According to r2SCAN+rVV10, HfPt4Se7Te3 (space group P3m1) has an E_f of -0.64 eV/atom.
At the HSE level, FeB-type TiSi (space group Pnma) (shear strain of +2.4% between the [001] and [100] directions) shows a DOS within ~0.2 eV of EF of 0.209 states/eV per atom.
At the r²SCAN level, Pb2CdSnSe2S2 (space group Pm) shows an E_f of -0.59 eV/atom.
According to GGA-PBEsol, NaMg5 (space group P6/mmm) (lattice parameters set to SrMg5 values) has a stiffness matrix element C33 of 66.78 GPa, a stiffness matrix element C44 of 18.85 GPa, a ν (Hill average) of 0.205, a longitudinal wave velocity of the polycrystalline aggregate of 5.661 km s⁻¹, a polycrystalline shear wave velocity of 3.449 km s⁻¹ and a Debye temperature from elastic constants of 376.5 K.
At the GGA-PBEsol level, Pd2PtZn2O8 (space group C2/m) shows a strong-absorption onset (α = 10 μm⁻¹) of 1.691 eV, a reflectivity at 589 nm of 32.01 %, a real part of the complex refractive index at 589 nm of 3.267, a k at 589 nm of 1.007 and a real part of the complex refractive index at 193 nm of 1.181.
According to HSE, Hg2NCl (space group P63/mmc) has a calculated Eg of 2.52 eV.
At the AM05 level, hexagonal ZnTe (space group P63mc) shows an electron effective mass m* of 0.08 m_e. Measurements on ZnTe (F-43m) find an electron mass of 0.124 m_e.
At the HSE06+D3 level, CS2 (space group R-3c) shows a calculated smallest valence-to-conduction band gap at the same k-point of 4.272 eV.
At the GGA-PBEsol level, Cr2WCo5 (space group Cmmm) shows a DOS within ~0.2 eV of EF of 1.228 states/eV per atom, a spin polarization near EF of 1.75 %, a VRH shear modulus G of 140.0 GPa, a VRH Young's modulus of 361.6 GPa, a ν (Hill average) of 0.291 and a longitudinal wave velocity of the polycrystalline aggregate of 6.553 km s⁻¹.
According to DFT-LDA, VPtS4 (space group Cm) (collinear up-up-down state) has a net spin moment of 0.02 Bohr magnetons per atom.
According to HSE, ordered CsMg0.5Cd0.5Sb0.75P0.25 (space group Fmm2) (under an applied pressure of 1.5 GPa) has a cell parameter a of 9.513 Å, a unit cell dimension b of 9.544 Å, a c of 17.44 Å, a D_calc of 5.039 g/cm^3, an average nearest-neighbor distance of 3.077 Å and an average distance from the P site to its 4 nearest neighbors of 2.697 Å.
According to r²SCAN, Ti2NbCo8Al (space group Fmmm) (-1% biaxial strain in the (001) plane) has a cell parameter a of 6.832 Å, a unit cell dimension b of 7.243 Å, a c of 22.41 Å, a D_calc of 8.231 g/cm^3, an average nearest-neighbor distance of 2.466 Å and a shortest Nb–neighbor distance in the first coordination shell of 2.449 Å.